First-principles data

formula & symmetry & case & functional & remark & result \\
\hline
orthorhombic perovskite CrO$_3$Sc & - & - & r2SCAN+U+rVV10, without spin-orbit coupling, over all directions & - & effective mass of electrons 1.73 mₑ \\
Pt4Cu3Si & I4/mmm & (114) surface & DFT-r2SCAN & on (114), next to Pt & DFT-r2SCAN reaction barrier for H$_2$S dissociation from the adsorbed molecular precursor 0.09 eV; transition-state (TS) energy for H$_2$S splitting at the r2SCAN level -0.7 eV \\
intermetallic ScRuSn & #189 & - & DFT-r2SCAN & - & B$_0$ 135 GPa \\
AgNa$_{15}$Rb$_8$Sb$_8$Se$_{32}$ & #82 & (100) face & DFT-r2SCAN & - & surface energy γ 0.3 J m-2 \\
platinum sulfide (PtS) & #84 & interstitial H (H$_{i}$) & a hydrogen-like model (on r2SCAN's band mass) & a hydrogen-like estimate & donor ionization energy 0.04 eV; ionisation energy of the defect's deepest level with respect to the closer band edge 0.04 eV \\
C$_2$N$_4$Ti$_9$ & #165 & dilute V dopant & DFT-PBEsol & - & solution energy of V on the Ti site 0.04 eV; solution energy of V on the Ti site at saturation 0.04 eV; misfit volume of substitutional vanadium on the titanium sublattice -2.9 Å^3 \\
zinc beryllium oxide (Zn$_2$BeO$_3$) & #9 & (33-1) face & DFT-r2SCAN & - & surface energy γ 1.2 J m-2 \\
cesium terbium zinc selenide (CsTbZnSe$_3$) & #63 & (010) face & r2SCAN+rVV10 & 4f levels left out & CBM depth below vacuum (semi-local functional) 0.59 eV; ionization potential (semilocal DFT) 3.09 eV \\
potassium mercury antimonide (KHgSb) & #194 & - & DFT-r2SCAN & - & E$_{form}$ -0.5 eV per atom \\
strontium bismuth iodide (Sr$_8$Bi$_5$I) & #82 & - & r2SCAN+rVV10 & - & B$_0$ 31 GPa \\
strontium cobalt oxide (SrCo$_4$O$_8$) & #166 & - & DFT-r2SCAN & - & E$_{form}$ -1.6 eV per atom \\
sodium ruthenium arsenide (NaRuAs) & #129 & (001) face & DFT-r2SCAN & - & surface energy γ 0.3 J m-2 \\
indium tin sulfide (In$_2$Sn$_3$S$_7$) & #11 & - & DFT-r2SCAN & - & crystal density 4.83 g/cm³; signed distance to the hull of all other phases (positive above) 41 meV/atom; cohesive energy per atom 3.50 eV per atom \\
calcium ferrite-type CaAl2O4 & Pnma & - & DD-RSH-CAM & - & computed DD-RSH-CAM minimum direct gap minus fundamental gap 0.00 eV \\
Cs2S2O6 & P63mc & - & DFT-HSE06 & - & computed band gap 7.0 eV \\
HfTiC2 & R-3m & - & DFT-PBEsol & - & G-modulus 185 GPa; elastic modulus (E) 447 GPa \\